When ordered Mo0.375W0.625N (C2/m) is calculated with vdW-DF-cx (remark: doubtful: it includes the strain energy of another functional's geometry), the mixing energy relative to MoN and WN in the P63/mmc structure is 0.558 meV per atom.